First-principles data

According to r2SCAN, RaCoCrO₄ in Cc, monoclinic has a formation energy per atom of -2.14 eV atom⁻¹.